As1 B2 Sb1 in P-4m2, no. 115 by PET-OMat-S (machine-learned potential) => volume 16 Å³ per atom
Be1 Fe2 V1 in Fm-3m, no. 225 by SevenNet-0 (machine-learned potential) => volume 10 Å³ per atom
B4 N3 P1 in Pmm2, no. 25, +3.6% uniaxial strain along [010] by PET-MAD-S 1.6 (machine-learned potential) => energy relative to the unstrained cell 16.29 meV/atom, uniaxial stress, positive in tension 19.31 GPa
gamma-TiCu, +1.5% uniaxial strain along [110] by r²SCAN => density of states within about 0.2 eV of the Fermi level 0.573 states/eV per atom, mean Fermi velocity 3.906 10⁵ m/s, energy relative to the unstrained cell 1.334 meV/atom, uniaxial stress, positive in tension 2.890 GPa